Crystal & Symmetry & System & Method & Remark & Axial ⁴⁷Ti hyperfine coupling b (A∥ = a + 2b) [MHz] \\
\hline
m-hafnium(IV) oxide & - & Ti_Hf defect, charge -1, spin 1/2, about C1 symmetry, nucleus: Ti with 7 O at 2.03 to 2.32 Å, part of the defect and with the most spin & r²SCAN on HSE06 geometries & transition-metal guests' couplings missed their lab check; the orbital term is left out, and may be large; in a test radical the isotropic part was over 25% off the all-electron value & 15.7 \\
rutile titanium(IV) oxide & P4₂/mnm, tetragonal & V_O defect, charge +1, spin 1/2, about Cs symmetry, nucleus: Ti with 6 O at 1.87 to 2.02 Å, 2.82 Å from the atom with the most spin & PBEsol on HSE06 geometries & hardly checked against measurements for such a metal; the defect's images may have set the spin's place; its structure isn't quite that of the measured centre; the orbital term is left out, and may be large & -2.07 \\